HfSiO4 (space group I41/amd), P on Si's site next to Ti on Hf's site, charge -2, spin 1/2, about C1 symmetry, nucleus: Hf with 8 O at 2.10 to 2.30 Å, 3.65 Å from the atom with the most spin by DD-PBE0 on HSE06 geometries (remark: hardly checked against measurements for such a metal; the isotropic part lacks core polarization) => ¹⁷⁷Hf Fermi contact hyperfine interaction 5.17 MHz, ¹⁷⁷Hf anisotropic hyperfine parameter b (A∥ = a + 2b) 0.37 MHz
bare In0.5Ga0.5As(110), surface As atom (bonded to 2 Ga and In, and to Si of the adsorbate; 0.5 Å below the adsorbate-free surface's top heavy atom) beside reacted SiCl4 (split into Cl3Si (on As) and Cl (on Ga)), coverage 0.69 per nm² by HSE06 ΔSCF on r2SCAN+rVV10 geometries (remark: its lab check passed, but had no case like this; the alloy is an ordered stand-in; other products may be lower) => ΔBE(As 3d5/2) vs. the substrate peak 0.68 eV
amorphous Ga-Zn oxide (Ga:Zn = 1:1), O atom (bonded to 3 Ga; 2.88 Å from the defect) at an O vacancy (charge 0; the missing O was bonded to 1 Ga and 2 Zn; nearest metals Ga at 1.4 Å, Zn at 1.5 Å, Zn at 1.8 Å, Ga at 3.3 Å and Ga at 3.4 Å) by r²SCAN (remark: such values missed their lab check; a learned potential made the glass) => NQCC C_Q for ¹⁷O 5.52 MHz, electric field gradient asymmetry parameter 0.26
β-Si3N4(0001), bare and reconstructed, one impact of a neutral 50 eV Ar atom, impacting along the normal, in-plane distances 0.67 Å from N (0.5 Å below the top) and 1.64 Å from Si (0.9 Å below the top), at 0 K, when the force on the projectile peaks by r2SCAN+rVV10 on r2SCAN geometries (remark: not checked against measurements; one trajectory, not a mean) => E_pot relative to the resting slab plus the isolated projectile 9.68 eV
unpassivated (110) face of rutile-structured SnO2, ordered monolayer of the thiol C7H8S (R-SH → RS* + H*, R = benzyl, H* on a surface anion), grafting density 3.11 molecules/nm², 2 per simulation cell by BEEF-vdW on rev-vdW-DF2 geometries (remark: this kind of calculation missed its lab check; sensitive to the slab's thickness; such changes were mostly too negative) => coating-induced work function change Δφ from the vacuum level shift under flat-band conditions -1.25 eV
rutile GeO2 (space group P42/mnm), Ir on Ge's site by r²SCAN => nearest-neighbour Ir–O distance, charge state +2 1.89 Å, off-centre displacement of the Ir atom at charge +2 0.01 Å, nearest-neighbour Ir–O distance, charge state +1 1.93 Å, off-centre displacement of the Ir atom at charge +1 0.00 Å, nearest-neighbour Ir–O distance, charge state 0 1.95 Å, off-centre displacement of the Ir atom at charge 0 0.00 Å
amorphous InGaZnO4 (cooled at 270 K/ps), O atom (neighbours Ga at 1.86 Å (which has 4 O), Zn at 1.96 Å (5 O), In at 2.22 Å (6 O), In at 2.30 Å (5 O); 1.55 Å from the defect) at an O vacancy (charge +2; the missing O was bonded to 3 In and 1 Zn; nearest metals In at 1.8 Å, Zn at 2.2 Å, In at 2.4 Å, In at 2.6 Å and Zn at 3.3 Å), 1 eV broadening, energy scale calibrated to ZnO's measured peak by r2SCAN with a full core hole (remark: not checked against measurements; a learned potential made the glass; includes a lasting rearrangement of the glass) => O K-edge σ_abs at peak 1 of 2 1.23 Mb, O K-edge XANES peak height (absolute cross section, 2nd of 2 peaks) 0.50 Mb
gaseous SO2Br2, name: dibromodioxosulfur by binary-encounter-Bethe (BEB) theory on G0W0 levels//ωB97X-D3(BJ) (remark: not checked against measurements) => electron impact energy at maximum σ_ion 76 eV
monoclinic As2Se3, palladium incorporated on the arsenic sublattice (PdAs), Wyckoff position 4e, coordinated by 3 Se at 2.42 Å on average by DD-RSH-CAM (remark: a charge may not be stable) => lowest stable defect charge state -3 e
gas-phase dissociative electron attachment e⁻ + La(NHMe)3 → La(NHMe)2 + NHMe⁻ by ωB97M-V//ωB97X-D3(BJ) (remark: not checked against measurements) => reaction threshold energy from thermochemistry at 0 K 3.36 eV
Pmn21-HfO2 (polar orthorhombic) as a freestanding (011) slab 5 cation layers thick, O exchanged for NH on both surfaces at 2 per 43 Å² each, indexed to lattice parameters 3.4, 5.1 and 3.8 Å by LDA on r2SCAN+rVV10 geometries (remark: not checked against measurements; includes the effect of the field from its faces' net charge; it may have no barrier to the lower form; rough, as the bare film leaves this phase; only metastable) => energy of reaction of the bare film with NH3 to release H2O, per O replaced by NH (exothermic if negative) 1.828 eV
zincite (ZnO), sodium incorporated on the zinc sublattice neighboring sodium incorporated on the zinc sublattice (NaZn–NaZn), charge -1, spin 1/2, about Cs symmetry, nucleus: Zn with 4 O at 1.96 to 1.98 Å, 4.81 Å from the atom with the most spin, mean of 2 alike by r2SCAN on HSE06 geometries (remark: the isotropic part lacks core polarization) => isotropic part of the zinc-67 hyperfine coupling -3.07 MHz, Zn-67 anisotropic HFCC A_dip (A∥ = A_iso + 2A_dip) 0.33 MHz
Al(CH3) adsorbate on the CoAl(110) slab with mixed Al–Co termination and a pre-existing Al adlayer of 14.3 atoms/nm², lateral cell area: 0.91 nm² by optB88-vdW//rev-vdW-DF2 (remark: the same calculation in rev-vdW-DF2 missed its lab check on clean surfaces) => formation energy referenced to solid Al and gas-phase CH4 and H2 -0.17 eV, adsorption energy difference from the bare surface (positive if weaker) 0.84 eV
a 6-atom Al cluster on TiN(111), with a full layer of F in the places of the next N, lowest form found, unreacted with the surface by RPBE (remark: the same calculation in r2SCAN+rVV10 missed its lab check; the intact adatom is only metastable; rests on an intact structure that is metastable against reacting with the surface; a cluster changed between flat and heaped in this method; an idealized termination) => energy gain per atom on clustering of isolated adatoms (positive if clustering is favorable) 0.87 eV
gas-phase silylation Sc(Me-amd)3 + SiH4 → Sc(Me-amd)2(SiH3) + HMe-amd, HMe-amd: N,N'-dimethylacetamidine, Me-amd: N,N'-dimethylacetamidinate by transition-state theory with Eckart tunneling on r2SCAN-D4//ωB97X-D3(BJ) (remark: not checked against measurements) => log10(k_∞/cm³ molecule⁻¹ s⁻¹) at 100 °C -29.4, log10(k_∞/cm³ molecule⁻¹ s⁻¹) at 200 °C -24.2, log10(k_∞/cm³ molecule⁻¹ s⁻¹) at 300 °C -21.2, log10(k_∞/cm³ molecule⁻¹ s⁻¹) at 400 °C -19.8
bare Co(0001), surface Co atom (bonded to 9 Co, and to Cl of the adsorbate; 0.1 Å above the adsorbate-free surface's top heavy atom; one of 6 alike) beside the adsorbed product of the step TiCl3* → TiCl2* + Cl* (earlier: TiCl4 dissociates at its bond to Cl), coverage 1.19 per nm² by RPBE ΔSCF on r2SCAN+rVV10 geometries (remark: its lab check passed, but had no case like this; the product may have lower forms; about the mean of a spin-split line) => ΔBE(Co 2p3/2) vs. the substrate peak -0.19 eV
short-circuited capacitor of tetragonal P4mm BaTiO3 (001) between a SrO-terminated SrRuO3(001) bottom electrode and a SrO-terminated SrVO3(001) top electrode, 17 cation planes thick, ending in TiO2, cubic perovskite SrRuO3 and cubic perovskite SrVO3 strained to fit the film, abrupt single-domain model, polarized away from the top interface, planes counted from the interface that the polarization points away from by r2SCAN+rVV10 (remark: not checked against measurements) => out-of-plane polar displacement of cations relative to anions in cation layer 7 0.12 Å, out-of-plane polar displacement of cations relative to anions in cation layer 8 0.10 Å, out-of-plane polar displacement of cations relative to anions in cation layer 9 0.12 Å, out-of-plane polar displacement of cations relative to anions in cation layer 10 0.10 Å, out-of-plane polar displacement of cations relative to anions in cation layer 11 0.12 Å, out-of-plane polar displacement of cations relative to anions in cation layer 12 0.10 Å
alpha-Al2O3, gallium incorporated on the aluminum sublattice neighboring zirconium incorporated on the aluminum sublattice (GaAl–ZrAl), charge 0, spin 1/2, about C1 symmetry, nucleus: Al with 6 O at 1.80 to 2.00 Å, 3.25 Å from the atom with the most spin by HSE (remark: this charge is never the stable one; the isotropic part lacks core polarization) => isotropic component of the aluminum-27 hyperfine interaction 14.9 MHz, ²⁷Al anisotropic hyperfine constant b (A∥ = a + 2b) 0.80 MHz
a-InGaZnO (In:Ga:Zn = 1:4:1), O atom (bonded to 1 In and 2 Ga; 3.85 Å from the defect) at an O vacancy with one H 2.0 Å away (charge -1; as H on metal; the missing O was bonded to 1 In and 2 Ga; the metals nearest to the vacant site are Ga at 1.5 Å, In at 1.6 Å, Ga at 2.3 Å, Ga at 3.3 Å and Zn at 3.6 Å) by HSE06 on r2SCAN geometries (remark: such values missed their lab check; a learned potential made the glass; metals trap two of the electrons, and in HSE06 such forms are almost never as stable as charge +1) => NQCC C_Q for ¹⁷O 7.18 MHz
In2O3:P (Ia-3, 6.25% of In sites, [P] = 1.9×10²¹ cm⁻³), ordered array of neutral impurities, 6 nearest-neighbor O, pure host's r2SCAN lattice, local symmetry 2, spin-orbit coupling neglected by HSE06 on r2SCAN geometries (remark: this method missed its lab check; the host is distorted throughout the cell; its carriers just fill a band of the ordered array, and might be free in a random alloy) => calculated doping-induced band gap change between the host-like band edges -0.319 eV
H_Si defect 5.0 Å beneath the Si/Ti-terminated (210) surface of TiSi, axes b < c < a, H sits at the side of the vacancy, whose formation is included by BEEF-vdW on rescaled rev-vdW-DF2 geometries (remark: the same calculation in rev-vdW-DF2 missed its lab check on pure metals) => defect formation energy of substitutional H at Si site, referenced to gaseous ½ H2 and elemental solid Si 2.00 eV
Sc,Mo-codoped polar orthorhombic ZrO2 (Pca2₁) with 6.25% Sc and 3.12% Mo on the cation sites, σ = 0, one Zr29Sc2MoO64 SQS supercell, coherent polarization reversal with polar/spacer layer exchange by r²SCAN (remark: not checked against measurements) => energy of the switched state referenced to the as-built state, dopants staying on the same sites 2.5 meV per formula unit, half the switched polarization along c 50.2 μC/cm2
bare hexagonal La2O3(0001), Hf atom (bonded to 4 N, and to O of the surface) of intact adsorbed Hf(NMe2)4, coverage 0.83 per nm² by r2SCAN ΔSCF on r2SCAN+rVV10 geometries (remark: not checked against measurements; less sure for a transition metal in a compound) => Hf 4f7/2 core-level shift, initial-state term, relative to Hf with 4 N neighbors in gaseous Hf[N(CH3)2]4 0.70 eV
gas-phase dissociative ionization e⁻ + IrCp(CO)(thf) → IrCp(CO) + THF⁺ + 2 e⁻, thf: tetrahydrofuran by PBE0-D3(BJ)//ωB97X-D3(BJ) (remark: not checked against measurements; a ground state's spin is unsure) => reaction threshold energy from thermochemistry at 0 K 10.14 eV